Computed values

Crystal, Case, Functional, Mean Bader charge on the bonded O neighbors before the kick [e]
"rearranged form of bare monoclinic HfO2(001), then modified (added HCl: 5.7 per nm²)", "recoil ejection of HfCl2 from the surface, kick along the outward normal to the group HfCl2 as a whole with ligands that it shared with its neighbours, which has 5 Hf-O and 1 Cl-Hf bonds to the surface and whose Hf lies 2.20 Å below the highest atom, 1.06 nm² cell at 0 K", r2SCAN, -1.32